Computed values

At the r2SCAN+U shifted to the HSE06 gap level, K2Mn(SeO4)2·2H2O (space group P-1) shows a zero-frequency electronic refractive index of 1.63, an optical permittivity ε_opt of 2.66, a n(589 nm) of 1.65, a birefringence in the long-wavelength limit of 0.039, a Δn at 589 nm of 0.043 and a reciprocal dispersive power of 49.
According to r2SCAN+rVV10 shifted to the HSE06 gap, KCaDyCl6 (space group P-31c) has a zero-frequency electronic refractive index of 1.64, an optical permittivity ε_opt of 2.69, a n(589 nm) of 1.66, a birefringence in the long-wavelength limit of 0.016, a Δn at 589 nm of 0.017 and a reciprocal dispersive power of 44.
According to r2SCAN+rVV10 shifted to the HSE06 gap, ordered Cs1.5Na0.5AgBi (space group Pm) has a zero-frequency electronic refractive index of 2.89, an optical permittivity ε_opt of 8.34, a n(589 nm) of 4.21, a birefringence in the long-wavelength limit of 0.442, a Δn at 589 nm of 1.526 and an optical absorption edge at 1 μm⁻¹ (direct transitions only) of 1.55 eV.
At the r2SCAN shifted to the HSE06 gap level, EuGdCuO4 (space group I4mm) shows a zero-frequency electronic refractive index of 2.27, an optical permittivity ε_opt of 5.17, a n(589 nm) of 2.41, a birefringence in the long-wavelength limit of 0.377, a Δn at 589 nm of 0.497 and an optical absorption edge at 1 μm⁻¹ (direct transitions only) of 3.08 eV.
According to r2SCAN shifted to the HSE06 gap, TlSr2RuO6 (space group C2/m) has a zero-frequency electronic refractive index of 2.45, an optical permittivity ε_opt of 5.99, a n(589 nm) of 2.72, a birefringence in the long-wavelength limit of 0.039, a Δn at 589 nm of 0.080 and an optical absorption edge at 1 μm⁻¹ (direct transitions only) of 2.34 eV.
According to r2SCAN shifted to the HSE06 gap, Cs4NaHf3H2F19 (space group P21/m) has a zero-frequency electronic refractive index of 1.48, an optical permittivity ε_opt of 2.18, a n(589 nm) of 1.49, a birefringence in the long-wavelength limit of 0.016, a Δn at 589 nm of 0.017 and a reciprocal dispersive power of 91.
At the r2SCAN shifted to the HSE06 gap with spin–orbit coupling level, Li2PoBr6 (space group P-31m) shows a zero-frequency electronic refractive index of 2.34, an optical permittivity ε_opt of 5.49, a n(589 nm) of 2.78, a birefringence in the long-wavelength limit of 0.084, a Δn at 589 nm of 0.126 and an optical absorption edge at 1 μm⁻¹ (direct transitions only) of 2.21 eV.
According to r2SCAN shifted to the HSE06 gap with spin–orbit coupling, PbGa2Cl2F6 (space group P-3m1) has a zero-frequency electronic refractive index of 1.57, an optical permittivity ε_opt of 2.45, a n(589 nm) of 1.58, a birefringence in the long-wavelength limit of 0.058, a Δn at 589 nm of 0.061 and a reciprocal dispersive power of 43.